With PBEsol, we obtain for a Mo1 Te8 Zr1(100) slab [P422, #89] (d_slab = 19.4 Å) a density of states within about 0.2 eV of the Fermi level of 0.577 states/eV per atom.
With LDA, we obtain for an Al1 Fe3(110) slab [Fm-3m, #225] (d_slab = 8.1 Å) (remark: doubtful: it includes the strain energy of another functional's geometry) a surface energy of 2.69 J/m2.